- Y2GeO2 (No. 139): r²SCAN+rVV10 bulk elastic modulus 74 GPa